Calculated properties

| Compound | Space group | System | Method | Remark | Result |
|---|---|---|---|---|---|
| Mg$_4$SnSiO$_8$ | P3m1 | +1.5% axial strain along [0001] at fixed cross-section | revTPSS | - | directional harmonic mean hole mass ⟨1/m$_h$*⟩⁻¹ 3.331 mₑ; strain energy 2.011 meV/atom; axial stress under uniaxial loading (tensile positive) 4.380 GPa |
| Sr$_2$HfTiO$_6$ | P4/mmm | -1.5% uniaxial strain parallel to [100] | PBEsol | doubtful | directional harmonic mean hole mass ⟨1/m$_h$*⟩⁻¹ 1.192 mₑ |
| Ga$_2$TeSe | P3m1 | - | PBEsol | doubtful: the gap is so narrow that the bands may be inverted | directional harmonic mean hole mass ⟨1/m$_h$*⟩⁻¹ 0.090 mₑ |
| TaSbO$_5$ | Pmc2$_1$ | - | rSCAN | - | directional harmonic mean hole mass ⟨1/m$_h$*⟩⁻¹ 1.888 mₑ |
| rock-salt RbCl | Fm-3m | - | LDA | - | directional harmonic mean hole mass ⟨1/m$_h$*⟩⁻¹ 1.369 mₑ |
| AlIn$_2$Ga$_3$N$_6$ | Cm | +1% uniaxial strain parallel to [100] | GLLB-SC | - | directional harmonic mean hole mass ⟨1/m$_h$*⟩⁻¹ 0.427 mₑ |
| KNa4AgSb2 | R-3m | - | PBEsol | - | directional harmonic mean hole mass ⟨1/m$_h$*⟩⁻¹ 0.367 mₑ |
| GeSi$_5$C$_5$Sn | R3 | - | PBEsol | - | directional harmonic mean hole mass ⟨1/m$_h$*⟩⁻¹ 0.607 mₑ |
| InB$_3$O$_6$ | C2 | - | PBEsol | - | directional harmonic mean hole mass ⟨1/m$_h$*⟩⁻¹ 2.658 mₑ |
| beta-Cu$_2$HgI$_4$ | - | +1.2% uniaxial strain parallel to [110] | GFN1-xTB (tight binding) | - | directional harmonic mean hole mass ⟨1/m$_h$*⟩⁻¹ 1.464 mₑ; strain energy 0.462 meV/atom; axial stress under uniaxial loading (tensile positive) 0.380 GPa |
| TaNb$_2$AsO$_{10}$ | Pm | -2% uniaxial strain parallel to [010] | SCAN | - | directional harmonic mean hole mass ⟨1/m$_h$*⟩⁻¹ 1.759 mₑ |
| La$_3$YO$_6$ | Pm | under biaxial strain of -0.5% in the (001) plane | BLYP | doubtful | directional harmonic mean hole mass ⟨1/m$_h$*⟩⁻¹ 2.574 mₑ |
| Cs$_2$LiVS$_4$ | Fddd | +1.2% uniaxial strain parallel to [010] | PBEsol | - | directional harmonic mean hole mass ⟨1/m$_h$*⟩⁻¹ 2.105 mₑ; strain energy 0.174 meV/atom; axial stress under uniaxial loading (tensile positive) 0.195 GPa |
| Al$_2$B$_2$N$_3$P | Pmm2 | - | LDA | - | directional harmonic mean hole mass ⟨1/m$_h$*⟩⁻¹ 0.959 mₑ |
| Cd$_4$SeTe$_3$ | P3m1 | - | PBE | - | directional harmonic mean hole mass ⟨1/m$_h$*⟩⁻¹ 0.161 mₑ |
| InAlN2 | P3m1 | -3% uniaxial strain along [0001] | LDA | - | directional harmonic mean hole mass ⟨1/m$_h$*⟩⁻¹ 0.503 mₑ |
| GeSi$_2$O$_6$ | C222 | - | PBE | doubtful | directional harmonic mean hole mass ⟨1/m$_h$*⟩⁻¹ 3.097 mₑ |
| Cd$_2$SSe | R3m | - | optB86b-vdW+U | - | directional harmonic mean hole mass ⟨1/m$_h$*⟩⁻¹ 0.185 mₑ |
| AgNO3 | R-3c | - | PBE | - | directional harmonic mean hole mass ⟨1/m$_h$*⟩⁻¹ 2.329 mₑ |
| SnPtS$_4$ | - | nanosheet | r2SCAN | - | directional harmonic mean hole mass ⟨1/m$_h$*⟩⁻¹ 0.475 mₑ |
| In$_3$GaN$_4$ | C2/m | - | GLLB-SC | doubtful | directional harmonic mean hole mass ⟨1/m$_h$*⟩⁻¹ 0.636 mₑ |
| GeSi7 | I-42m | on the lattice of SnSi7 | GFN1-xTB (tight binding) | - | directional harmonic mean hole mass ⟨1/m$_h$*⟩⁻¹ 0.285 mₑ; G$_{Hill}$ 43.85 GPa; E$_{VRH}$ 107.5 GPa; C$_{11}$ 109.5 GPa; C$_{12}$ 42.85 GPa |
| Sn3GeO8 | Cmmm | - | PBE | - | directional harmonic mean hole mass ⟨1/m$_h$*⟩⁻¹ 1.519 mₑ |
| Y$_6$ScAlN$_8$ | C2/m | - | mBJ | - | directional harmonic mean hole mass ⟨1/m$_h$*⟩⁻¹ 0.465 mₑ |